Task: estimate the r2SCAN+rVV10//rev-vdW-DF2 result for the reaction IrO(cod)* → IrO* + cod* on Ir(111) (cod: 1,5-cyclooctadiene) (remark: the same calculation in rev-vdW-DF2 missed its lab check).
Answer: activation energy from the adsorbed reactant 2.10 eV

Q: What does PBEsol ΔSCF on HSE06 geometries give for an O atom (bonded to 3 Hf at 1.98 to 2.15 Å; 4.3 Å into the amorphous HfO2 from the SiO2/HfO2 interface nearest the channel's upper face) in a stack of HfO2 on SiO2/Si(110) (remark: atoms' shifts narrowly missed their lab check; one small model of the interface; includes this model's interface dipole)?
A: The ΔBE(O 1s) vs. the interior mean of the a-SiO2 on the channel's top surface is -2.04 eV, the oxygen 1s chemical shift excluding final-state screening, referred to the average photoemission line inside the amorphous SiO2 on the upper surface of the channel is -0.88 eV and the final-state (FS) part of the oxygen 1s photoemission shift, measured from the average line inside the amorphous SiO2 atop the channel is -1.16 eV.

Q: What does HSE06 on r2SCAN geometries give for a Ga atom (bonded to 6 O; to 5 O without the defect; 3.21 Å from the defect) at interstitial H (charge -1; as a hydroxyl; nearest metals Ga at 2.2 Å, Ga at 2.7 Å, Ga at 3.0 Å, Ga at 3.2 Å and Ga at 3.3 Å) in amorphous Ga2O3 (remark: such values missed their lab check; a learned potential made the glass; metals trap two of the electrons, and in HSE06 such forms are almost never as stable as charge +1; includes a lasting rearrangement of the glass)?
A: The ⁷¹Ga NMR quadrupolar coupling parameter C_Q is -10.0 MHz.

Task: estimate the ωB97M-V/SMD//B3LYP-D4 result for the aqueous cleavage of the Si-O bond of Si(OPO(OH)2)(OSiH3)2-OSiH3 (a cluster model of SiO2) by water (helped by H3PO4) (3 further explicit waters, etchant at 1 mol/L, associative path) (remark: this method missed its lab check).
Answer: free energy of activation ΔG_act (25 °C, max. rise from reactants or any prior minimum) 43.9 kJ mol⁻¹, log₁₀(k_TST/s⁻¹) per bond (25 °C, [etchant] = 1 M) 5.1 and dilute-limit log k at 25 °C (k = second-order Eyring rate constant per bond in M⁻¹ s⁻¹) 5.3

Task: estimate the optB88-vdW//r2SCAN+rVV10 result for (cyclopentadienyl)tris(dimethylamido)hafnium adsorbed on a full inhibitor layer of butylphosphonic acid (bound by BuPO3H2 + OH* → PC4H10O3* + H2O; 3.3 per nm²), less one molecule per cell, on amorphous HfO2 surface with an OH density of 6.7 nm⁻² (surface cell area 1.19 nm²) (remark: not checked against measurements; one patch of a glass that a learned potential made).
Answer: energy of molecular adsorption, with negative values meaning bound -1.50 eV

Task: estimate the DD-r2SCAN result for an interstitial gold atom (Au_{i}) in alpha-aluminum(III) oxide (total magnetic moment 1 μB for q = 0 and 0 μB for q = -1) (remark: one charge is never the lowest (negative U); one vibration describes it poorly; such barriers missed their lab check, and real ones can be far lower).
Answer: classical electron capture barrier at charge 0 from the configuration coordinate diagram 1.76 eV and Marcus barrier for electron capture in charge state 0 0.50 eV

Task: estimate the scalar-relativistic CCSD(T) result for an isolated pair of neutral K and Ag atoms (lowest electronic state found, spin-unrestricted) (remark: unlike r2SCAN's).
Answer: net number of unpaired electrons at 0.4 Å 2 and net number of unpaired electrons at 0.45 Å 2

Task: estimate the DFT-LDA result for polar o-Hf0.5Zr0.5O2 with 6.25% of the cations replaced by Ga and 1.56% of the O sites left vacant as compensation ((001) layer under equibiaxial strain of +1%, one Hf15Zr15Ga2O63 special quasi-random cell, domain-wall-free switching through Pbcm with oxygen displaced across the cation layers) (remark: the same calculation in r2SCAN+rVV10 missed its lab check; real films switch at far lower fields).
Answer: intrinsic switching field from the maximum slope of the energy path, forward 17.4 MV/cm and backward intrinsic coercive field (maximum-slope estimate from the switching path) 15.6 MV/cm

Q: What does r2SCAN+rVV10//rev-vdW-DF2 give for the surface dissociation step AlH2Br* + * → AlHBr* + H* on Al/Sc-terminated Al3Sc(111) (remark: the same calculation in rev-vdW-DF2 missed its lab check)?
A: The activation energy from the adsorbed reactant is 0.00 eV and the apparent activation barrier, referenced to the gas-phase reactant is -1.92 eV.

Q: What does RPBE give for 2-atom antimony cluster on the (111) surface of copper (lowest-energy isomer identified, without surface reaction) (remark: the same calculation in r2SCAN+rVV10 missed its lab check)?
A: The binding energy per atom relative to isolated adatoms (positive = bound) is 0.13 eV, the E_(N−1) + E_1 − E_N (adsorbed clusters and isolated adatom) is 0.27 eV and the E_b/n relative to isolated gas-phase atoms (positive = bound) is 2.73 eV.

Q: What does RPBE//r2SCAN+rVV10 give for the reaction Pb(acac)* + F* → Pb vacancy + PbF(acac)(g) at a top Pb atom (originally bonded to 7 F) on PbF2(111) in the β phase (1.35 nm² supercell) (remark: not checked against measurements; the vacancy's form may be peculiar to r2SCAN+rVV10)?
A: The energy required for desorption of the etch product is 1.19 eV.

Q: What does RPBE give for interstitial Cl in NiAl (Pm-3m) (remark: not checked against measurements; may not be converged with the cell's size)?
A: The formation energy above that of the most favorable Cl site, at the Ni-rich extreme where the formation energy of a native defect falls to zero is 2.55 eV, the formation energy above that of the most favorable Cl site, at the Al-rich extreme where the formation energy of a native defect falls to zero is 2.80 eV and the ΔE_f relative to the most stable Cl site (midpoint chemical potentials) is 2.34 eV.

Task: estimate the r2SCAN+rVV10 result for a single Cu adatom on W(110) with Ga in a quarter of its top layer (remark: not checked against measurements; the added element's arrangement is assumed).
Answer: hopping barrier along the easiest diffusion direction 0.524 eV and adatom–substrate atom exchange barrier 0.839 eV

Task: estimate the PBEsol ΔSCF on r2SCAN+rVV10 geometries result for an Al atom (in CH3AlCl; bonded to C and Cl, and to 3 Rh of the surface) of reacted AlMe2Cl (split into CH3AlCl (on Rh) and CH3 (on Rh)) on bare Rh(111) slab (adsorbed at a surface density of 1.01 × 10¹⁴ per cm²) (remark: not checked against measurements; other products may be lower).
Answer: ΔE_B(Al 2p3/2) relative to Al bound to 2 C and Cl in gaseous Me2AlCl, after adding the work function Φ of the adsorbate-free surface -2.48 eV

Task: estimate the LAK on r2SCAN geometries result for an H atom (of a hydroxyl; nearest O at 0.975 and 2.10 Å; its O has In at 2.15 Å (which has 6 O), Zn at 2.25 Å (5 O), In at 2.31 Å (6 O)) at interstitial H (charge -1; as a hydroxyl; nearest metals Ga at 2.7 Å, In at 2.8 Å, In at 2.8 Å, Zn at 2.9 Å and In at 2.9 Å) in amorphous InGaZnO4 (remark: such values missed their lab check, which had only other elements; a learned potential made the glass; it may ionize in a larger cell; metals trap two of the electrons, and in HSE06 such forms are almost never as stable as charge +1).
Answer: ²H quadrupole coupling constant C_Q 0.265 MHz and electric field gradient asymmetry parameter 0.03

Q: What does HSE06 on r2SCAN geometries give for an O atom (bonded to 3 Ga; 2.36 Å from the defect) at interstitial H (charge -1; as H on metal; nearest metals Ga at 1.6 Å, Ga at 2.4 Å, Ga at 2.9 Å, Ga at 3.0 Å and Zn at 3.1 Å) in amorphous Ga-Zn oxide (Ga:Zn = 5:1) (remark: such values missed their lab check; a learned potential made the glass; usually not the lowest form at this charge; the sign means little, as η is near 1)?
A: The C_Q(¹⁷O) is 6.13 MHz.

Task: estimate the r2SCAN ΔSCF on r2SCAN+rVV10 geometries result for a surface Co atom (bonded to 7 Si, and to Si of the adsorbate; 0.5 Å below the adsorbate-free surface's top heavy atom) beside reacted SiH3(NEt2) (split into C4H12NSi (on Co and Si) and H (on Co and Si)) on adsorbate-free CoSi2(111) cut to expose an intact Si-Co-Si sandwich layer (adsorbed at a surface density of 0.91 × 10¹⁴ per cm²) (remark: its lab check passed, but had no case like this; its calibration, in a metal, may not carry over; other products may be lower).
Answer: cobalt 2p3/2 electron binding energy below the Fermi level after calibration against a single experimental peak 778.76 eV

Task: estimate the r2SCAN-D4//ωB97X-D3(BJ) result for the reaction CH3CF=CH2(g) + e⁻ → CH2CFCH2⁻(g) + H(g) (parent molecule: 2-fluoropropene) (remark: not checked against measurements).
Answer: thermochemical threshold at 0 K 2.79 eV

Task: estimate the LAK on r2SCAN geometries result for the O atom (of those within 4 Å) whose 1s level changes most at interstitial H (charge -1) in amorphous In-Zn oxide (In:Zn = 2:1) (remark: such values missed their lab check; a learned potential made the glass; some sites aren't minima in HSE06; most sites probably have a lower form).
Answer: mean magnitude of the ¹⁷O quadrupolar coupling constant C_Q over 8 sites 3.32 MHz, lower end of the range of ¹⁷O C_Q magnitudes across 8 sites 1.36 MHz, maximum absolute nuclear quadrupole coupling constant C_Q of oxygen-17 among 8 sites 5.00 MHz and SD (1σ) of abs(C_Q) for ¹⁷O over 8 sites 1.33 MHz

Q: What does rev-vdW-DF2 give for HCO(ads) on Mo3Si(110) with Si termination?
A: The total net Bader charge summed over the adsorbate atoms is -1.15 e, the change in work function due to adsorption of one adsorbate per 1.35 nm² is 0.07 eV and the top harmonic vibrational frequency of the adsorbed species is 2913 cm-1.

Task: estimate the DD-PBE0 + transition-state theory with r2SCAN prefactors result for an O vacancy in amorphous In-Ga-Zn oxide (In:Ga:Zn = 1:4:1) (174-atom sample no. 7) (remark: a learned potential made the glass; not checked against measurements).
Answer: lg(D / cm² s⁻¹) at 100 °C, Fermi level at E_C, with trapping at charge 0 -38.1, lg(D / cm² s⁻¹) at 200 °C, Fermi level at E_C, with trapping at charge 0 -30.3, lg(D / cm² s⁻¹) at 300 °C, Fermi level at E_C, with trapping at charge 0 -25.2 and lg(D / cm² s⁻¹) at 400 °C, Fermi level at E_C, with trapping at charge 0 -21.6

Q: What does transition-state theory on ωB97M-V//PBE0-D3(BJ) give for the gas-phase reaction As(OMe)3 → AsH(OMe)2 + HCHO (remark: not checked against measurements)?
A: The decadic logarithm of k∞ in s⁻¹ at a temperature of 200 °C is -12.3, the decadic logarithm of k∞ in s⁻¹ at a temperature of 300 °C is -7.9 and the decadic logarithm of k∞ in s⁻¹ at a temperature of 400 °C is -4.8.

Task: estimate the ωB97M-V/SMD//B3LYP-D4 with no outer waters result for the aqueous species RuF4(OH)2²⁻ (octahedrally coordinated, triplet spin state).
Answer: highest occupied orbital eigenvalue ε_H -8.823 eV, lowest virtual orbital energy ε_L (possibly a diffuse state) -0.288 eV, implicit-solvent free energy of solvation -882.6 kJ mol⁻¹ and electric dipole moment with respect to the center of mass 4.23 D

Q: What does r2SCAN+rVV10 give for a C atom (in C4H10AlO; bonded to H, O and 2 C) of the adsorbed product of the step O-H* + AlMe2(OiPr) → O-AlMe(OiPr)* + CH4 on α-cristobalite SiO2(101) with 4.9 single silanols per nm² (coverage 0.61 per nm²) (remark: the product may have lower forms)?
A: The C–H bond length is 1.10 angstrom, the C–O bond length is 1.43 angstrom, the bonded C–C distance is 1.52 angstrom and the height h above the top non-H atom of the adsorbate-free slab is 2.1 angstrom.

Task: estimate the LAK result for Al substituting for Hf in a stack of amorphous HfO2 sandwiched between W(110) electrodes, with 6.2 nm⁻² of excess O (N = 8.8×10¹³ cm⁻², a-HfO2 site coordinated to 7 O, 9.3 Å from the electrode's outermost plane at interface 2) (remark: one site in one model; not checked against measurements).
Answer: formation energy at the electrode's Fermi level, against fcc Al and hcp Hf 0.41 eV

Q: What does PBEsol on HSE06 geometries give for the phosphorus self-interstitial (P_{i}) in gallium monophosphide (charge 0, spin 1/2, about Cs symmetry, nucleus: P with 1 P at 2.10 Å and 3 Ga at 2.31 to 2.41 Å, 2.1 Å from the atom with the most spin)?
A: The spin-up minus spin-down electron count in the atom's Voronoi cell is 0.131 electrons.

Task: estimate the LAK on r2SCAN geometries result for an O atom (neighbours Zn at 2.02 Å (which has 4 O), Zn at 2.02 Å (4 O), In at 2.08 Å (5 O), In at 2.10 Å (5 O); 2.67 Å from the defect) at an O vacancy (charge +2; the missing O was bonded to 4 In; nearest metals In at 2.0 Å, In at 2.3 Å, In at 2.4 Å, In at 2.4 Å and Ga at 3.3 Å) in amorphous In-Ga-Zn oxide (In:Ga:Zn = 3:1:2) (remark: such values missed their lab check; a learned potential made the glass; includes a lasting rearrangement of the glass; the sign means little, as η is near 1).
Answer: C_Q(¹⁷O) -3.14 MHz and electric field gradient asymmetry parameter 0.97

Task: estimate the ωB97X-D3(BJ) result for the transition state of the gas-phase silylation Rh(acac)(cod) + Si2H6 → Rh(SiH3)(cod) + SiH3OC(CH3)(CHC(CH3)(O)) (singlet path, step 1 of 2; acac: acetylacetonate, cod: 1,5-cyclooctadiene).
Answer: absolute frequency of the imaginary mode 136 cm-1, Rh–Si distance for the extra bond between the two reactants 2.92 angstrom, Mayer bond order for the additional inter-reactant Rh-Si bond 0.18 and Σq_Hirshfeld (atoms of reactant 1) 0.13 e

Task: estimate the DFT (PBEsol) result for polar o-HfO2 with 6.25% of the cations replaced by Sc and 1.56% of the O sites left vacant as compensation ((001) thin film under -3% epitaxial strain, equal biaxial, one Hf30Sc2O63 SQS supercell, single-domain, Cartesian 1 along the longest lattice vector of the polar cell, 3 along +P with fluorite as the zero of polarization) (remark: not checked against measurements).
Answer: elastic stiffness C11 464 GPa, elastic stiffness C22 396 GPa, elastic stiffness C33 434 GPa, elastic stiffness C23 163 GPa, elastic stiffness C13 152 GPa and elastic stiffness C12 219 GPa

Task: estimate the r2SCAN+rVV10 result for Mg-substituted wurtzite ZnO (33.3% cation-site substitution) ((0001)-oriented film at +1% epitaxial strain, biaxial, one Zn32Mg16O48 special quasirandom structure, uniform switching through the hexagonal layered (h-BN-type) phase).
Answer: V‡ per cation site 21.35 Å3, axial ratio c/a of the saddle-point configuration 1.409 and calculated band gap (at the transition state) 2.39 eV

Task: estimate the r2SCAN meta-GGA result for substitutional antimony (SbAg) in metallic silver (remark: the same calculation in PBEsol missed its lab check).
Answer: triply degenerate eigenvalue of the elastic dipole tensor (> 0 for dilatation of the crystal) 5.1 eV

Q: What does r2SCAN-D4//ωB97X-D3(BJ) give for the prereaction complex for the ligand exchange MoOCl4(g) + AlH(CH3)2(g) → MoH(O)Cl3(g) + Al(CH3)2Cl(g) (singlet state) (remark: not checked against measurements)?
A: The enthalpy relative to the separated reactants at 298 K is -36.4 kJ mol⁻¹.